Simulation summary

Within TASK, the oxygen vacancy with 2 adjacent Hf replaced by 2 Al near the interface between amorphous HfO2 and amorphous In2O3 (2.0 Å into the amorphous HfO2 from interface 1) (remark: one site in one model; a metastable level in HSE06; a nearby site is lower; a lower state of another sort isn't counted; includes a wider rearrangement of the stack; the same calculation in HSE06 missed its lab check) is found to have an Et − Ev (+1/0), a-In2O3 of 0.40 eV.